DFT results

intermetallic Cr4Fe2AlGa (Pmmn, no. 59) (2:2 superlattice) was studied in r2SCAN, where its electronic density of states near the Fermi level (within about 0.4 eV) equals 0.727 states/eV per atom.
intermetallic Rh3Pt (I4/mmm, no. 139) was studied in HLE17, where its electronic density of states near the Fermi level (within about 0.4 eV) equals 1.691 states/eV per atom.
barium nitride (BaN2) (C2/c, no. 15) was studied in HSE06, where its electronic density of states near the Fermi level (within about 0.4 eV) equals 0.344 states/eV per atom.
Within PBEsol, Ga2In2N3As (P3m1, no. 156) is found to have an electronic density of states near the Fermi level (within about 0.4 eV) of 0.087 states/eV per atom.
Within optB88-vdW, intermetallic Y2CdAg (Fm-3m, no. 225) is found to have an electronic density of states near the Fermi level (within about 0.4 eV) of 0.995 states/eV per atom.
Within LDA, LaZrCo2SiGe (P2/m) (1 + 1 superlattice) is found to have an electronic density of states near the Fermi level (within about 0.4 eV) of 0.697 states/eV per atom.
Within MS2, intermetallic TaWCo8Cu2 (P-4m2, no. 115) (1:1 superlattice) is found to have an electronic density of states near the Fermi level (within about 0.4 eV) of 1.247 states/eV per atom.
manganese selenide (MnSe) (P63/mmc, no. 194) was studied in TASK (remark: not the ground state), where its electronic density of states near the Fermi level (within about 0.4 eV) equals 0.227 states/eV per atom, its spin polarization near EF equals 26.78 % and its maximum site-projected spin moment equals 4.503 Bohr magnetons.